When MgCu2Ge (Fm-3m) is calculated with PET-OMat-S (machine-learned potential), the energy of formation is -0.03 eV per atom.